First-principles data

Dy₅CoSb₂ [Pnma, no. 62] by r2SCAN+rVV10 => NN Dy–Co separation 2.67 angstrom, NN Dy–Sb separation 3.08 angstrom
Ca₃La₅ [P4/mmm, no. 123] by DFT-r2SCAN => shortest La–La distance 3.72 angstrom, shortest Ca–Ca distance 3.80 angstrom
BaGaGe [P6̄m2, no. 187] by DFT-r2SCAN => NN Ga–Ge separation 2.50 angstrom, NN Ba–Ga separation 3.58 angstrom
Cs₃Pm₃PuS₈ [R3̄m, no. 166] by r2SCAN+rVV10 => NN Pu–S separation 2.72 angstrom, NN Pm–S separation 2.82 angstrom, NN Cs–S separation 3.49 angstrom